First-principles data

Crystal & Space group & Case & Functional & Remark & Defect formation energy [eV] \\
\hline
MgCa3O4 & P4/mmm, tetragonal & neutral V_O (next to 2 Ca and 4 Mg), 32-atom supercell, referenced to the pure elements & PBEsol & - & 6.07 \\
MoTa & P4mm, tetragonal & neutral V_Ta (next to 8 Mo), Ta-rich case, periodic cell with 24 atoms & HSE06 & doubtful: it includes the strain energy of another functional's geometry & 5.56 \\
Mn2YGe2 & I4/mmm, tetragonal & neutral Y_i, 25-atom supercell, referenced to the pure elements & PET-OMat-S (machine-learned potential) & - & 5.07 \\
Pd9TiY2 & P4/mmm, tetragonal & neutral V_Pd (site 4 of 4), 24-atom supercell, referenced to the pure elements & r2SCAN+D3(BJ)-ATM & - & 1.91 \\
Mg4RhPd2Ag & R-3m & neutral Mg-on-Ag antisite, 32-atom cell, from the pure elements & PBEsol & - & 0.50 \\
HgCd2Mg3S6 & Cm, monoclinic & neutral V_S (site 3 of 6), 36-atom supercell, referenced to the pure elements & r2SCAN+rVV10 & - & 4.10 \\
Pd5RuNb2 & Pbam, orthorhombic & neutral N_i, 32-atom supercell, referenced to the pure elements & r²SCAN & - & 0.70 \\
HfTa3V4C8 & Pm & neutral C vacancy (site 7 of 8), 32-atom cell, from the pure elements & r²SCAN & - & 0.37 \\